Computed values

crystal; symmetry; case; theory; remark; result
ordered Ge0.5Si0.5O2; #7; -; DFT (r2SCAN); -; cell volume per atom 15.4 Å³ per atom
(001)-oriented GeSi2O6 surface; #15; 9.0 Å film; DFT (r2SCAN); -; computed band gap E_g 3.04 eV
W14TaZr; #65; neutral vacancy on the W sublattice (VW) (site 3 of 6), 32-atom cell; BEEF-vdW; -; average DOS within approximately ±0.4 eV of the Fermi level 0.529 states/eV per atom
(100)-oriented Pd7Ti3 surface; #12; 20.6 Å film; DFT (r2SCAN); -; surface energy per unit area 1.98 J m⁻²
ordered AlAs0.5Sb0.5; #122; -; GAM; doubtful; static dielectric constant 12.8
InScFr2Br6; #225; Zn replacing In (ZnIn), 1 in 4; TM; doubtful: it includes the strain energy of another functional's geometry; substitution energy 1.30 eV
Al2BaS2Se2; #66; neutral vacancy on the Se sublattice (VSe), 42-atom cell, from the pure elements; PBEsol+D3(BJ); doubtful: it includes the strain energy of another functional's geometry; formation energy E_f 3.47 eV
RbAgI2; I-4m2; Br substituting for I, 1 in 18; hybrid DFT (HSE06); -; "computed maximum bandgap in the neighbourhood of the Fermi energy 3.264 eV; computed occupied-unoccupied gap 3.264 eV"
Zr2NbCN2; P-3m1; (11-20) surface, 9.6 Å film; DFT-PBEsol; -; average DOS within approximately ±0.2 eV of the Fermi level 0.323 states/eV per atom
InPd7Ge2; #69; Si replacing Ge (SiGe), 1 in 6; DFT (r2SCAN); -; average DOS within approximately ±0.4 eV of the Fermi level 0.290 states/eV per atom
Sc2NiIn2Sn4; Cmmm; (100) surface, 4.2 Å film; DFT (LDA); -; computed band gap E_g 0.00 eV
V2S; #129; 2D sheet, 2 layers; DFT (r2SCAN); -; average DOS within approximately ±0.2 eV of the Fermi level 0.701 states/eV per atom